Calculated properties

| Crystal | System | Theory | Remark | log10 of the adsorption rate ratio W(110)/fluorinated HfO2 at 150 °C | log10 of the adsorption rate ratio W(110)/fluorinated HfO2 at 250 °C | log10 of the adsorption rate ratio W(110)/fluorinated HfO2 at 350 °C |
|---|---|---|---|---|---|---|
| bare tungsten (110) vs. F-terminated amorphous HfO2 (6.7 F per nm²) | initial uptake of tetrakis(dimethylamido)hafnium with no inhibitor, precursor pressure at the surface 10 Pa | transition-state theory on optB88-vdW//r2SCAN+rVV10 (no better than guessing on published processes) | r2SCAN+rVV10 missed its lab check on sticking probabilities; first steps on ideal surfaces, not a film's selectivity; one patch of a glass that a learned potential made; the slab has a lower form; this approach missed its lab check on selectivity; uptake on W(110) may be too high; uptake on fluorinated HfO2 may be too high | 0.0 | 0.0 | 0.1 |